Calculated properties

formula  space group  system  theory  electronic DOS in a window of about ±0.4 eV centered on the Fermi energy [states/eV per atom]
Ru6IrAg  P4/mmm  neutral O at an interstitial site (O(i)), cell size N_atoms = 32  vdW-DF-cx  1.108
L12 TiAl3  Pm-3m  -  HSEsol  0.434
Rh2AuIn  P4/mmm  substitutional Ga impurity at the Au site (Ga(Au)), 25% Ga-doped  LAK  0.700
Zr2AgIn  I4/mmm  -  DFT (LDA)  0.961